Simulation summary

HSE06 ΔSCF on r2SCAN+rVV10 geometries gives a Pd atom (in a molecule with no bond to the surface; bonded to 4 O) of intact adsorbed Pd(acac)2 on (101)-oriented α-cristobalite SiO2 with a single-silanol surface concentration of 4.9 × 10¹⁴ cm⁻² (coverage 0.61 per nm²) (remark: not checked against measurements; less sure for a transition metal in a compound) a core-level Pd 3d5/2 binding-energy shift (relative to Pd bonded to 4 O in gaseous Pd(acac)2) of 0.73 eV.